Calculated properties

HSE06 run on F on N's site with added H near the interface of Al2O3 on GaN(0001), d = 0.4 Å into GaN, interface 1: Ga-polar GaN(0001)/Al₂O₃ (remark: one site in one model; includes a wider rearrangement of the stack; not checked against measurements) finished: binding energy (positive if bound) relative to interstitial H 5.1 Å into the GaN (Fermi level at the CBM of GaN) = 1.27 eV